First-principles data

| Formula | System | Theory | Remark | Result |
|---|---|---|---|---|
| glassy InGaZnO4 | In atom (with a share of the trapped electrons; neighbours O at 2.10, 2.31 and 2.43 Å; nearest metal Zn at 2.64 Å; 2.85 Å from the defect) at interstitial H (charge -1; as a hydroxyl; nearest metals Ga at 2.3 Å, Ga at 2.5 Å, Zn at 2.8 Å, In at 2.9 Å and In at 3.0 Å) | r2SCAN ΔSCF | not checked against measurements; a learned potential made the glass; it may ionize in a larger cell; metals trap two of the electrons, and in HSE06 such forms are almost never as stable as charge +1; includes a lasting rearrangement of the glass; without the cell's charged background, about 0.2 eV higher per unit of positive charge | In 3d core-level binding energy shift relative to the In average in the defect-free film -0.45 eV |
| clean W(110) | reaction HfCp(NMe2)3 → Hf(C5H5)(NMe2)2* + NMe2* (HfCp(NMe2)3 = (cyclopentadienyl)tris(dimethylamido)hafnium) at a full inhibitor layer of isopropanol (bound by iPrOH → C3H7O* + ½ H2; 4.0 per nm²), less one molecule per cell,, 1.48 nm² surface unit cell, gas-phase pressure of 10 Pa | transition-state theory on r2SCAN+rVV10 | not checked against measurements; a product has no bond to the surface, and might desorb; an unconfirmed saddle; the inhibitors move aside, over an unknown barrier; the product can fall back, so it assumes a further step that takes 1 s; with estimated vibrations | log10 of the site-normalised net rate (s⁻¹) at 150 °C, parallel reactions not considered -28.2; log10 of the site-normalised net rate (s⁻¹) at 250 °C, parallel reactions not considered -26.2; log10 of the site-normalised net rate (s⁻¹) at 350 °C, parallel reactions not considered -25.2 |
| interstitial H near the interface of Al2O3 on GaN(0001) | 3.7 Å into the amorphous Al2O3 from interface 1, the Ga face, (0001), of GaN against Al2O3, bonded to 1 O at charge +1, bonded to 1 Al at charge -1 | HSE06 | one site in one model | M_tot (spin) for charge state -1 0.00 μB; minimum bond length at the H atom (H–Al bond), charge state -1 1.686 Å; Q(H) from IAO analysis, charge state -1 -0.29 e |
| ScF3(100) at its fivefold site | reaction Sc(OCH3)2* + F* + Si(CH3)3(OCH3)(g) → Sc(OCH3)3* + SiF(CH3)3(g) at a top Sc atom (originally bonded to 5 F), 1.62 nm² cell | r2SCAN+rVV10 | not checked against measurements; a state may be metastable | reaction energy of the ligand's uptake 0.23 eV |
| Cl-adsorbed Ir(111) (θ = 7.9 Cl/nm², initially adsorbate-free surface) | 0.76 nm² surface cell | r2SCAN+rVV10 | from a provisional projection | initial-state average ICOHP of the back bonds to Ir left unbroken, for surface Ir that gains 1 added Cl neighbours -1.53 eV; mean ICOHP of remaining iridium–iridium back bonds after the modification at surface Ir attached to 1 added Cl -1.46 eV |
| amorphous indium gallium zinc oxide with an atomic ratio of In:Ga:Zn = 1:2:1 | Zn atom (bonded to 4 O; 3.06 Å from the defect) at interstitial H (charge -1; as H on metal; nearest metals In at 1.8 Å, Ga at 2.2 Å, Ga at 2.7 Å, Zn at 3.1 Å and In at 3.1 Å) | HSE06 on r2SCAN geometries | such values missed their lab check; a learned potential made the glass; usually not the lowest form at this charge | ⁶⁷Zn NMR quadrupolar coupling parameter C_Q 24.3 MHz |
| contact between the (111) face of face-centered cubic copper and the (103) face of Re2Al in space group C11b | stacking from bottom to top, 18:5 coincidence cell, strain ≤ 1.5%, close-packed rows rotated by 3° from one crystal to the next | r2SCAN | this method missed its lab check; an idealized interface; it has moments that may be an artifact | interfacial work of adhesion, Re2Al overlayer on Cu 3.48 J m⁻² |
| Mo adatom (single) on Mo(110), top layer Mo_3Pb in composition | - | PBEsol | the same calculation in r2SCAN+rVV10 missed its lab check on metal adatoms; the adatom is metastable, as it's lower once it enters or rearranges the surface; the added element's arrangement is assumed | Ead, free-atom reference (negative for exothermic adsorption) -5.158 eV |